Simulation summary

formula & space group & case & functional & result \\
\hline
BiTeS & C2/m & hole transport & HSE06 + SOC & Seebeck coefficient at 300 K and a carrier concentration of 1e+18 cm⁻³ -53 μV/K; Seebeck coefficient at 300 K and a carrier concentration of 1e+19 cm⁻³ -40 μV/K; Seebeck coefficient at 300 K and a carrier concentration of 1e+20 cm⁻³ 46 μV/K; Seebeck coefficient at 300 K and a carrier concentration of 1e+21 cm⁻³ 18 μV/K \\
shirokshinite (Mg$_{2}$NaKSi$_{4}$O$_{10}$F$_{2}$) & - & for T = 600 K & r²SCAN & percentage ratio of third-order to harmonic forces under classical thermal sampling 20; 4ph percentage of the scattering rate of heat-carrying modes 25; percentage of lattice thermal conductivity from wave-like tunnelling 25 \\
SbB$_{3}$O$_{6}$ & C2 & n-type carriers & r²SCAN + SOC & Seebeck coefficient at 900 K and a carrier concentration of 1e+18 cm⁻³ -639 μV/K; Seebeck coefficient at 900 K and a carrier concentration of 1e+19 cm⁻³ -442 μV/K; Seebeck coefficient at 900 K and a carrier concentration of 1e+20 cm⁻³ -250 μV/K; Seebeck coefficient at 900 K and a carrier concentration of 1e+21 cm⁻³ -99 μV/K \\
TiZnTeO$_{6}$ & P$\bar{3}$1c & - & r²SCAN & Zn root mean square displacement (1D RMSD) at 0 K 0.047 Å; Ti root mean square displacement (1D RMSD) at 0 K 0.042 Å; Te root mean square displacement (1D RMSD) at 0 K 0.030 Å; O root mean square displacement (1D RMSD) at 0 K 0.053 Å \\